Simulation summary

r2SCAN meta-GGA run on HfTaMn2 (P4/mmm) finished: Fermi-level DOS including spin-orbit effects = 0.53 per eV per atom, cohesive energy with SOC = 5.06 eV per atom
r2SCAN meta-GGA run on Y7Au2Te2 (Imm2) finished: Fermi-level DOS including spin-orbit effects = 0.66 per eV per atom